Crystal  Symmetry  Method  Bulk modulus B0 [GPa]
orthorhombic Ag2HfRb2S4  C222, orthorhombic  r2SCAN+rVV10  29
orthorhombic KN2Nb  Pbca, orthorhombic  r2SCAN meta-GGA  55
ScIn3S6  I41/amd  r2SCAN meta-GGA  58
SrAuGa6  P4/mmm  r2SCAN meta-GGA  67
LuFe4B  P6/mmm  r2SCAN meta-GGA  161
BeAl2SiN4  Pc  r2SCAN meta-GGA  221
monoclinic C2NY6  C2/m, monoclinic  r2SCAN+D4  71
orthorhombic PtSrZn  Cmcm, orthorhombic  r2SCAN meta-GGA  76
triclinic Bi12In3O28W  P1, triclinic  r2SCAN meta-GGA  92
beta-HNSr  -  r2SCAN meta-GGA  55
cubic In3O6Sc  Ia-3, cubic  r2SCAN meta-GGA  170
hexagonal Co3Si2Th  P6/mmm, hexagonal  r2SCAN meta-GGA  169
Mn5Si3-type Si3Y5  -  r2SCAN+rVV10  77
triclinic Br8Mn7O18Sb10  P-1, triclinic  r2SCAN+U+rVV10  29
V5W3O20  P1  r2SCAN+U  121
monoclinic Ag8Ge4Hg3PdS8Te8  C2, monoclinic  r2SCAN+rVV10  45